{"compound": "RuF4* on Al/Ru-terminated RuAl(110)", "method": "RPBE//rev-vdW-DF2", "remark": "the same calculation in rev-vdW-DF2 missed its lab check on binding energies; some starts fell apart, so it may be short-lived", "ΔG_ads (harmonic approximation, 200 °C, 10 Pa) [eV]": -2.14, "ΔG_ads (harmonic approximation, 300 °C, 10 Pa) [eV]": -1.84, "ΔG_ads (harmonic approximation, 400 °C, 10 Pa) [eV]": -1.55}
{"compound": "SiH3CH3 adsorbate on a Mo/Si-terminated (110) slab of tetragonal MoSi2", "method": "optB88-vdW//rev-vdW-DF2", "remark": "the same calculation in rev-vdW-DF2 missed its lab check on binding energies", "ΔG_ads (harmonic approximation, 200 °C, 10 Pa) [eV]": -0.10, "ΔG_ads (harmonic approximation, 300 °C, 10 Pa) [eV]": 0.14, "ΔG_ads (harmonic approximation, 400 °C, 10 Pa) [eV]": 0.38}
{"compound": "SiCl2/Rh(100)", "method": "RPBE//rev-vdW-DF2", "remark": "the same calculation in rev-vdW-DF2 missed its lab check on binding energies; some starts fell apart, so it may be short-lived", "ΔG_ads (harmonic approximation, 200 °C, 10 Pa) [eV]": -1.33, "ΔG_ads (harmonic approximation, 300 °C, 10 Pa) [eV]": -1.07, "ΔG_ads (harmonic approximation, 400 °C, 10 Pa) [eV]": -0.82}
{"compound": "adsorbed CH3CH(CH3)NCHCH3 on Al-terminated NiAl(100)", "method": "optB88-vdW//rev-vdW-DF2", "remark": "the same calculation in rev-vdW-DF2 missed its lab check on binding energies", "ΔG_ads (harmonic approximation, 200 °C, 10 Pa) [eV]": -1.11, "ΔG_ads (harmonic approximation, 300 °C, 10 Pa) [eV]": -0.81, "ΔG_ads (harmonic approximation, 400 °C, 10 Pa) [eV]": -0.52}
{"compound": "Al(C2H5)2Cl adsorbed on Al/Cu-terminated θ-CuAl2(101)", "method": "rev-vdW-DF2", "remark": "this method missed its lab check on binding energies", "ΔG_ads (harmonic approximation, 200 °C, 10 Pa) [eV]": -0.14, "ΔG_ads (harmonic approximation, 300 °C, 10 Pa) [eV]": 0.12, "ΔG_ads (harmonic approximation, 400 °C, 10 Pa) [eV]": 0.38}
{"compound": "Al(CH3)2Br on aluminum-terminated D0₂₃-structured ZrAl3(110)", "method": "RPBE//rev-vdW-DF2", "remark": "the same calculation in rev-vdW-DF2 missed its lab check on binding energies; some starts fell apart, so it may be short-lived", "ΔG_ads (harmonic approximation, 200 °C, 10 Pa) [eV]": 0.74, "ΔG_ads (harmonic approximation, 300 °C, 10 Pa) [eV]": 1.01, "ΔG_ads (harmonic approximation, 400 °C, 10 Pa) [eV]": 1.29}